First-principles data

Crystal	Space group	Case	Method	Electron effective mass m* [m_e]
LiGaO2	P4/mmm	-	LAK	0.22
CoMgGeO4	Imma	-	GGA-PBEsol	0.51
AlIn6P7	I-4m2	+4.5% biaxial strain parallel to (001)	DFT-LDA	0.06
CsCNS	Pnma	-1% biaxial strain in the (001) plane	GGA-PBEsol	0.92
In2Ga3Al3N8	Pm	-1% biaxial strain in the (001) plane	GGA-PBEsol	0.19
Ti3ZrO8	P-4m2	-1.2% biaxial strain parallel to (110)	r²SCAN	0.71
MoSeTe	P-6m2	-	rev-vdW-DF2	0.70
BaCaCu4O4	I-4m2	-	MS2	0.37
ZnPb2Se3	P3m1	-	GGA-PBEsol	0.43
In3Al2As5	Cm	-	r²SCAN	0.07
ZnMgCl4	P-4m2	-	r²SCAN+D3(BJ)	0.45
Bi2S3	-	sheet, +1% biaxial strain in its plane	WC	0.15